formula & system & method & remark & most stable coverage by energy per molecule (among 3.93, 4.49 and 5.24) [molecules/nm²] \\
\hline
unmodified iridium (111) & ordered monolayer of the carboxylic acid C13H26O2 (R-COOH → RCOO* + ½ H2, R = dodecyl) & BEEF-vdW on rev-vdW-DF2 geometries & this kind of calculation missed its lab check & 5.24 \\